Calculated properties

ordered PbSe0.8Te0.2 (space group R3m) by AM05 => m_e* 0.39 mₑ
LiGaSe2 (space group P-4m2) by r²SCAN => m_e* 0.19 mₑ
Cd2AsCl (space group I-42d) by r²SCAN => m_e* 0.12 mₑ
HfNb3S6 (space group R-3) by mTASK => m_e* 0.50 mₑ
Rb4Li2BiSb (space group Amm2) by r²SCAN+rVV10 => m_e* 0.16 mₑ
Ag4SSe (space group P4mm) by BLYP (remark: doubtful: it relaxed to a cell whose proportions differ from the given one's by over 8%) => m_e* 0.83 mₑ
CaMgSe2 (space group R3m) by HSE => m_e* 0.70 mₑ
In2Ga3As4P (space group I-4m2) by r²SCAN => m_e* 0.04 mₑ
CsTlPb2Cl6 (space group R3) by GGA-PBEsol => m_e* 0.79 mₑ
CsSnP (space group R3m) by DFT-LDA => m_e* 0.30 mₑ
Sr2LuBiO6 (space group C2/m) by AM05 => m_e* 0.44 mₑ
Ag2ZnSiSeS3 (space group P1) by DFT-LDA => m_e* 0.16 mₑ
CaSn2Se3 (space group Immm) by GGA-PBEsol => m_e* 0.16 mₑ
Be2HgZnS4 (space group P3m1) by PBEsol+D3(BJ) => m_e* 0.22 mₑ
ZrSe2Cl2 (space group C2/m) by vdW-DF3-opt1 => m_e* 0.38 mₑ
MgIn2SeS3 (space group P1) by r²SCAN => m_e* 0.25 mₑ
SrPbSe2 (space group R-3m) by GLLB-SC => m_e* 0.27 mₑ
BiGaTe3 (space group Cmc21) by r²SCAN+D3(BJ) (remark: doubtful) => m_e* 0.30 mₑ
GaBiSe (space group P2_1/m) by v2-sregTM (remark: doubtful) => m_e* 0.54 mₑ
K2OsO2Br3Cl (space group Fmm2) by DFT-LDA (remark: doubtful) => m_e* 0.76 mₑ
K2SBr6 (space group Fm-3m) by r²SCAN => m_e* 0.34 mₑ
Cs2KYNb2O8 (space group P3m1) by DFT-LDA => m_e* 0.93 mₑ
CsKBi2O4 (space group C2) by TASK => m_e* 0.99 mₑ
CdZn5S3Se3 (space group P3m1) by PBEsol+D3 => m_e* 0.13 mₑ
In2GaP2As (space group C2) by r²SCAN => m_e* 0.07 mₑ
Sr3Ti2PbO9 (space group P-3m1) by r²SCAN+rVV10 => m_e* 0.52 mₑ
RbGeH2 (space group C2) by DFT-LDA => m_e* 0.38 mₑ
Ga3BP4 (space group Amm2) by GGA-PBEsol (remark: doubtful) => m_e* 0.38 mₑ
Ir2As2TeSe (space group P2_1) by TPSS => m_e* 0.82 mₑ
LiZnAs (space group R-3m) by HSE => m_e* 0.12 mₑ
Ga2Y3N5 (space group R3m) by r²SCAN => m_e* 0.18 mₑ
LaHTeSe (space group Pm) by r²SCAN+D3(BJ) => m_e* 1.16 mₑ